DFT results

With r²SCAN, we obtain for the (0 0 1) surface plane of barium metavanadate in Pnma a H adsorption energy at an anion site of -0.54 eV. With r2SCAN+U, we obtain for the (0 0 1) surface plane of nickel metavanadate in C2/m (on: anion) a H adsorption energy at an anion site of -0.42 eV. Calculations on the (1 1 1) surface plane of double perovskite Ba2NiMoO6 in Fm-3m (on: anion) with r²SCAN yield a H adsorption energy at an anion site of -0.60 eV. Calculations on the (0 1 0) surface plane of Ga2V3O8 in C2/c with r2SCAN+U yield a H adsorption energy at an anion site of -0.69 eV.